Simulation summary

Crystal; Space group; Case; Theory; Remark; Result
C₁₄H₈S₆; No. 14; at 1 GPa; DD-RSH-CAM; -; calculated direct band gap 2.677 eV
Al₂Co₂PtFeTi₂; No. 115; -; PBEsol; without LO-TO splitting; highest optical phonon frequency at Γ 368 cm-1
magnesium potassium tin sulfide MgK₂SnS₄; No. 111; -; PBEsol; -; formation energy per atom -0.95 eV per atom
barium manganese bismuth oxide Ba₃MnBi₂O₉; No. 164; -; r2SCAN; -; volume 14.8 Å³ per atom